Formula & Space group & Theory & Mean Fermi velocity [10⁵ m/s] \\
\hline
CaS3 & Pmm2, orthorhombic & optB86b-vdW & 13.08 \\